DFT results

compound	space group	method	ΔE_mix vs. P4/mmm Sr2AsH and P4/mmm Ca2AsH [meV/atom]
SrCaAsH	Pmmm	PBEsol	23.00